DFT results

| compound | case | method | remark | distance from the projectile to its nearest atom (at 1.2 fs) [Å] | distance from the projectile to its nearest atom (at 7.1 fs) [Å] | distance from the projectile to its nearest atom (at 13.1 fs) [Å] | distance from the projectile to its nearest atom (at 19.4 fs) [Å] | distance from the projectile to its nearest atom (at 20.7 fs) [Å] | distance from the projectile to its nearest atom (at 26.8 fs) [Å] |
|---|---|---|---|---|---|---|---|---|---|
| surface-fluorinated monoclinic HfO2(-111) (F areal density 18.3 nm⁻²) | one impact of a neutral 25 eV Ar atom, incident along the normal, on a line that passes 1.14 Å from F 1.0 Å above the top and 1.30 Å from Hf 0.5 Å below the top, slab at 0 K, depths below the host's highest atom, negative above it | r²SCAN molecular dynamics | one trajectory, not a mean | 3.25 | 2.65 | 2.10 | 1.74 | 1.73 | 1.97 |